Computed values

Li2NiO2 in P-3m1, (0001) surface, 9.9 Å film by HSE06 hybrid DFT -> surface energy γ 0.43 J/m^2